DFT results

| compound | case | theory | remark | energy of the overall reaction per atom removed [eV] |
|---|---|---|---|---|
| fluorinated α-Al2O3(0001), with 10.2 F per nm² | reaction Al* + 3 F* + CO(g) → Al vacancy + AlF3(CO)(g) at a top Al atom (originally bonded to 3 F and 3 O), in a rebuilt form of the surface, 1.37 nm² cell | HSE06-D3(BJ)//r2SCAN+rVV10 | not checked against measurements; the starting site has a lower form; the surface has many rebuilt forms, and lower ones may exist | 3.85 |